Calculated properties

Formula; Symmetry; Theory; Remark; net magnetic moment μ [μ_B/atom]
Re2C; P63/mmc, No. 194; r²SCAN+rVV10; -; 0.00
Th2SbTe; R-3m, No. 166; PBEsol; -; 0.00
Ba2Pd2Hg; Immm, No. 71; r²SCAN+rVV10; -; 0.00
BeAsH; R3m, No. 160; PBE; -; 0.00
Sc2CuZn3; R-3m, No. 166; r2SCAN; -; 0.00
SrPd2; P63/mmc, No. 194; r2SCAN; -; 0.00
MgTaCO; P4/nmm, No. 129; r²SCAN+rVV10; -; 0.00
Na3AgCl4; Pm-3m, No. 221; r2SCAN; -; 0.00
HB4O5F3; P1; r2SCAN; -; 0.00
NaCa2N; Cmcm, No. 63; r2SCAN; -; 0.04
Au2InPb3; P-4m2, No. 115; r2SCAN; -; 0.00
ReAsO6; R-3, No. 148; r2SCAN; -; 0.00
Li2CrO3; C2/m, No. 12; r²SCAN+U; -; 0.00
RaAgAu; I41md, No. 109; r2SCAN; -; 0.00
NaAu4Cd2; I4/mmm; r2SCAN; -; 0.00
YZnCCl; P-3m1, No. 164; HSE06+D3; -; 0.00
LaPtSi3; I4mm, No. 107; r²SCAN+rVV10; -; 0.00
LuGa2; P6/mmm, No. 191; PBEsol; -; 0.00
Si3H6S; P1, No. 1; r²SCAN+rVV10; -; 0.00
YAlC; Cmcm, No. 63; r2SCAN; -; 0.00
rock-salt TlBr; Fm-3m; r²SCAN+rVV10; -; 0.00
LiBeB; Pnma; r2SCAN; -; 0.00
LiRh2Sb; P63/mmc; r2SCAN; the magnetic order is undecided; 0.17
In6Te2Se7; Cm, No. 8; r²SCAN+rVV10; -; 0.00
NbRu3H; Pm-3m, No. 221; r2SCAN; -; 0.00
K2Pb2Ge2O7; P-3; r2SCAN; -; 0.00
MgPdF6; R-3, No. 148; PBEsol; -; 0.00
CaSc2P2; I4/mmm; r2SCAN; -; 0.00
LuSc(BO3)2; R-3, No. 148; r2SCAN; -; 0.00
LiAsO2; Iba2, No. 45; r2SCAN; -; 0.00
spinel MgGa2O4; -; HSE06; -; 0.00
Y2NbRu2Os; P4/mmm, No. 123; PBEsol; -; 0.00